DFT results

| Formula | Case | Theory | Remark | Mean initial-state C 1s binding-energy shift (relative to the mean line inside the 4H-SiC) [eV] | Lowest initial-state C 1s binding-energy shift (relative to the mean line inside the 4H-SiC) [eV] | Highest initial-state C 1s binding-energy shift (relative to the mean line inside the 4H-SiC) [eV] |
|---|---|---|---|---|---|---|
| SiO2 on 4H-SiC(0001) and (000-1) (model 4) | model's 7 C atoms bonded to three Si and one H in the 4H-SiC in a stack | PBEsol on HSE06 geometries | atoms' shifts narrowly missed their lab check; one small model of the interface | -0.09 | -0.26 | 0.19 |